DFT results

Nb₂WCN₂ (space group P-6m2), (11-20) surface, 7.3 Å slab by r²SCAN+SOC → density of states within about 0.2 eV of the Fermi energy 0.500 states/eV per atom